Calculated properties

According to HISS, VZnAgO4 in I-4, no. 82 (under biaxial strain of +0.8% in the (100) plane) has a calculated Eg^dir of 4.915 eV, a strain energy per atom of 0.485 meV atom⁻¹ and an average in-plane normal stress (+ tensile, − compressive) of 0.622 GPa.
According to LDA (VWN), NiIrFe in I4mm, no. 107 has an average DOS within approximately ±0.2 eV of the Fermi level of 1.364 states/eV per atom, a ⟨vF⟩ of 2.971 10⁵ m/s, a DOS spin polarization near EF of 6.54 % and a highest spin magnetic moment among all atomic sites of 2.020 Bohr magnetons.
At the LDA level, AlScIn2O6 in R-3, no. 148 (remark: doubtful: it includes the strain energy of another functional's geometry) shows a heat of formation of -2.64 eV/atom.
At the LDA level, zinc-blende ZnTe (under biaxial strain of +2.25% in the (111) plane) shows a strain energy per atom of 9.310 meV atom⁻¹ and an average in-plane normal stress (+ tensile, − compressive) of 2.423 GPa.
At the r2SCAN level, ordered AlP0.5Sb0.5 in R3m, no. 160 (P = 1 GPa) shows a volume change of -1.409 %.
At the rSCAN level, AlGaTe3 in R3c, no. 161 (remark: doubtful: it includes the strain energy of another functional's geometry) shows a heat of formation of -0.30 eV/atom.
At the PBEsol level, Cu3Li in Pmm2, no. 25 shows a room-temperature resistivity of 4.2 μΩ·cm.
At the SOGGA11 level, Pd2Ti in I4/mmm, no. 139 shows an average DOS within approximately ±0.2 eV of the Fermi level of 0.750 states/eV per atom and a ⟨vF⟩ of 3.032 10⁵ m/s.
At the PET-MAD-S 1.6 (machine-learned potential) level, IrCo3Nb4 in I4/mmm, no. 139 shows a softest optical mode frequency at q = 0 (negative if unstable) of 60.36 1/cm.
At the r2SCAN level, Fr2Mn2BrCl5 in Amm2 (+0.8% uniaxial strain along [100]) (remark: not the ground state) shows a highest spin magnetic moment among all atomic sites of 4.559 Bohr magnetons, a strain energy per atom of 0.285 meV atom⁻¹ and a σ_uniaxial (tensile > 0) of 0.365 GPa.
At the DD-RSH-CAM level, BiLaRbKSe4 in P2/m, no. 10 shows a calculated VBM–CBM gap of 2.69 eV.
At the r2SCAN level, AlIn5Sb3As3 in P3m1, no. 156 (remark: without LO-TO splitting) shows a highest optical phonon frequency at Γ of 345 1/cm.
According to PBEsol, AgCuFr2SO3 in Cm, no. 8 has a maximum phonon frequency at Γ (simulation cell) of 602.1 1/cm.
At the r2SCAN+D3(BJ)-ATM level, Al3GaInP5 in Imm2, no. 44 shows a direction-averaged hole mass mh (harmonic mean) of 0.323 m_e.
According to PBEsol, GaV3O8 in Cm, no. 8 (uniaxial strain ε = -3.6% along [010]) has a net magnetic moment μ of 0.17 μB/atom.
When unstrained Mg2Si (antifluorite, Fm-3m) is measured, the band gap is 0.77 eV (0 K, indirect). According to r2SCAN0, cubic magnesium silicide (under biaxial strain of +2% in the (111) plane) has a calculated VBM–CBM gap of 1.24 eV.
When Ga0.5Al0.5As (alloy, F-43m) is measured, the thermal conductivity is 11 W/(m K) (alloy). At the r2SCAN level, chalcopyrite Ga0.5Al0.5As (remark: doubtful) shows a lattice thermal conductivity κL along c at 300 K of 39.32 W/mK.
At the PBEsol level, ilmenite-type zinc metatitanate shows an average volume per atom of 10.2 A^3/atom.
At the HSE06 level, SbRuO3 in R3c, no. 161 (cell parameters taken from SbCrO3) shows an average DOS within approximately ±0.4 eV of the Fermi level of 0.316 states/eV per atom and a maximum phonon frequency at Γ (simulation cell) of 549.3 1/cm.
According to LDA, ordered MgSe0.5Te0.5 in P3m1, no. 156 has a heat of formation of -1.02 eV/atom.
According to r2SCAN, HfZr2WN4 in P2/m has a ρ of 10.95 g/cm3, a mean nearest-neighbour distance of 2.233 Å, a unit-cell parameter a of 5.497 Å, a lattice constant b of 3.188 Å, a lattice parameter c of 5.524 Å and a β (conventional cell) of 109.8 deg.
At the SOGGA level, Hg4CdSTe4 in Imm2, no. 44 shows an average volume per atom of 32.1 A^3/atom.
At the SG4 level, Sn2CdBeSbAs3 in Cm, no. 8 shows an average volume per atom of 25.9 A^3/atom.
According to PET-MAD-S 1.6 (machine-learned potential), Zn5Mg2O7 in R3m, no. 160 (remark: without LO-TO splitting) has a highest optical phonon frequency at Γ of 651 1/cm.